## O vacancy in the vicinity of the a-InGaZnO4/a-SiO2 interface (model no. 2), 3.2 Å into the amorphous InGaZnO4 from interface 1, total charge +1, reaction: H in the O vacancy → the vacancy + H on a nearby anion
r2SCAN + harmonic transition-state theory results
remark: one path at one site in one model; only H's modes are counted; no tunnelling; not checked against measurements
KIE (kH/kD) of the forward reaction at 125 °C: 1.8
KIE (kH/kD) of the forward reaction at 400 °C: 1.6
ratio of reverse rate constants for H and D, kr(H)/kr(D), at 125 °C: 4.1
ratio of reverse rate constants for H and D, kr(H)/kr(D), at 400 °C: 2.4

## V_O near the a-HfO2/a-InGaZnO4 interface, 0.7 Å into the amorphous HfO2 from interface 2, total charge +2, reaction: H in the O vacancy + H on a nearby anion → the vacancy + H2
r2SCAN + harmonic transition-state theory results
remark: one path at one site in one model; the reactants have a lower arrangement; only H's modes are counted; no tunnelling; not checked against measurements
KIE (kH/kD) of the forward reaction at 125 °C: 2.5
KIE (kH/kD) of the forward reaction at 400 °C: 1.9